We ran N12 on the (1 1 0) facet of ordered Cd0.5Zn0.5S (Pmc21, No. 26) (3.4 Å thick layer) and found that its CBM depth below vacuum is 3.22 eV.

We ran r2SCAN meta-GGA on the (11-20) surface of RbY2TlS4 (P-6m2) (8.0 Å film) and found that its CBM depth below vacuum is 2.02 eV.

We ran DFT-LDA on the (110) surface of zinc-blende CdSe (F-43m) (10.8 Å film) and found that its CBM depth below vacuum is 4.81 eV. Experiment gives CdSe (hexagonal, P63mc) an electron affinity of 4.95 eV.

We ran HSE06+D3 on an isolated sheet of I1 La1 Pt1 (P-3m1, No. 164) (layer count 2) and found that its CBM depth below vacuum is 3.84 eV.

When a neutral Hf vacancy in a sheet of Hf2ZrS2Se4 (27-atom cell) is calculated with HISS (remark: doubtful: the cell, or its vacuum, may be too small for this result), the CBM depth below vacuum is 6.38 eV.

When an isolated sheet of Br1 Cr1 Se1 (P3m1, No. 156) (1 layer thick) is calculated with r2SCAN+rVV10 (remark: doubtful), the CBM depth below vacuum is 3.99 eV.

We ran r2SCAN meta-GGA on the (001) surface of K2UO4 (I4/mmm) (6.6 Å film) and found that its CBM depth below vacuum is 1.87 eV.

When a (010) film of CaInBr3 (about 14 Å thick, with Tl for the outermost In) is calculated with HISS+SOC, the CBM depth below vacuum is 2.64 eV.

When the (0 1 0) facet of As2 Ga5 P1 Sb2 (Cm, No. 8) (4.1 Å thick layer) is calculated with DFT (PBEsol), the CBM depth below vacuum is 3.80 eV.

When an isolated sheet of Ge1 O1 is calculated with DFT (PBEsol), the CBM depth below vacuum is 3.03 eV.

We ran MS-PBEl on a sheet of Hf2SSe3 (P2/m) (2 layers) and found that its CBM depth below vacuum is 4.98 eV.

We ran r2SCAN meta-GGA on the (0 0 1) facet of Ga1 H2 K1 (Cmcm, No. 63) (18.0 Å thick layer) and found that its CBM depth below vacuum is 2.69 eV.

When the (1 1 0) facet of Br4 Ca1 Li2 (C2/m, No. 12) (12.1 Å thick layer) is calculated with HISS, the CBM depth below vacuum is 2.13 eV.

When the (1 0 0) facet of Cu1 Nb2 O6 (P-1, No. 2) (10.9 Å thick layer) is calculated with HLE16 (remark: not the ground state), the CBM depth below vacuum is 7.96 eV.

When the (10-10) facet of hexagonal BaBr2 (P-62m, No. 189) (14.6 Å thick layer) is calculated with DFT (PBEsol), the CBM depth below vacuum is 2.59 eV.

When the (11-20) surface of RbLuO2 (P63/mmc) (8.5 Å film) is calculated with BEEF-vdW, the CBM depth below vacuum is 1.78 eV.